DFT results

1. Rb2KNaI4 (P2/m, #10): r²SCAN+rVV10 principal EFG component V_zz at the K site 0.48 ×10²¹ V/m², K quadrupolar asymmetry parameter η_Q 0.68, modulus of the potassium nuclear quadrupole coupling e²Qq/h 0.695 MHz, position of the highest-frequency peak in the potassium NQR spectrum 0.373 MHz, principal EFG component V_zz at the Na site 0.113 ×10²¹ V/m², Na quadrupolar asymmetry parameter η_Q 0.14
2. BaCa2Bi2O7 (I4/mmm): r2SCAN λ at the reflectance dip 710 nm, dip reflectivity R_dip 3 %
3. Zr4IrCu (Cmmm): r2SCAN ρλ figure of merit along the worst transport axis 23.5 ×10⁻¹⁶ Ω m²
4. Ni8Ir2Zn (C2/m): r2SCAN shortest Ni–Ni bond length 2.44 Å, nearest-neighbour bond length d(Ni–Ir) 2.48 Å, nearest-neighbour bond length d(Ni–Zn) 2.51 Å
5. Y3IrB7 (Cmcm, #63): r2SCAN ΔE_f -0.67 eV atom⁻¹
6. CsCoF3 (C2/m, #12): r²SCAN+U Néel point 55 K, mean-field transition temperature T_MF 97 K, Weiss constant θ -25 K, energy span of the magnon dispersion 21 meV, maximum magnon velocity 2.9 km s⁻¹ [experimental value: CsCoF3 (R-3m): Néel temperature 8 K, Curie-Weiss temperature -60 K]
7. Gd2O2IBr (P4mm, #99): r²SCAN+rVV10 shifted to the HSE06 gap real part of the refractive index at 589 nm with the electric field perpendicular to c 2.15, index of refraction along c at a wavelength of 589 nm 2.05
8. BaAgIn5 (P4/mmm, #123): r2SCAN ρλ figure of merit along the worst transport axis 18.7 ×10⁻¹⁶ Ω m²